Computed values

Calculations on As1 Nb3 P2 (Cm) (Cm configuration, 50% heteroatomic pairs) with r2SCAN (remark: doubtful: it includes the strain energy of another functional's geometry) yield an enthalpy of formation of -0.96 eV/atom.
With PBEsol, we obtain for Al1 Ga1 P2 (Cm) (Cm configuration, 56% heteroatomic pairs) a volume of 20.3 Å3/atom.
Calculations on Mo3 N4 Ta3 (P4mm) with PBE yield a unit-cell edge length a of 3.044 Å, a c lattice constant of 12.65 Å, a volumetric mass density of 12.56 g/cm3, a mean nearest-neighbour distance of 2.177 Å, a shortest N–neighbor distance in the first coordination shell of 2.134 Å and a longest N bond length in the first coordination shell of 2.276 Å.
With SevenNet-0 (machine-learned potential), we obtain for FeSb (P63/mmc) a volume of 17.5 Å3/atom.